First-principles data

| formula | space group | case | measured | functional | result |
|---|---|---|---|---|---|
| (110) TiTcCoSn surface | #216 | 6.5 Å slab | - | r2SCAN | near-Fermi-level density of states (DOS, window half-width ≈ 0.2 eV) 0.874 states/eV per atom |
| wurtzite boron phosphide | - | chlorine-on-phosphorus substitution (ClP), 1 in every 36 substituted | undoped BP (F-43m): band gap = 2.0 eV (298 K) | LDA | theoretical maximum gap around the Fermi energy 0.266 eV; theoretical gap between the highest occupied and lowest unoccupied levels 0.000 eV |
| As₂Sb₂TeSe₂ | #6 | - | - | rVV10 | avg. distance from Te to its 6 NNs 3.170 Å; avg. distance from Se to its 6 NNs 3.124 Å |
| In2Ga3Al3P8 | Pm | - | - | HSE06 | theoretical maximum gap around the Fermi energy 2.158 eV; theoretical gap between the highest occupied and lowest unoccupied levels 2.158 eV |